Computed values

According to DFT (r2SCAN), hexagonal BaAl(BO3)F2 (P63/m, #176) has a bulk modulus of 79 GPa.
At the r²SCAN+rVV10 level, orthorhombic Sr5In2Bi6 (Pbam, #55) shows a cell volume per atom of 35.6 Å³/atom.